HSE06+D3(BJ) predicts that a V_S carrying 2 extra F atoms near the amorphous HfO2/single-layer MoS2 interface (1.5 Å inside the MoS2 monolayer, measured from interface 1) (remark: one site in one model; this method missed its lab check) has an isotropic Mo-95 hyperfine coupling of the atom with the most spin (charge state -1) of 55.7 MHz. ωB97X-D3(BJ) predicts that the gas-phase proton-transfer reaction MoO2(OH)Cl + H2O → MoO2(OH)2 + HCl has an activation entropy at 298 K and 1 bar (from separated reactants, singlet path) of -154.2 J/(mol K) and a zero-point contribution to the activation enthalpy (from separated reactants, singlet path) of -4.6 kJ/mol.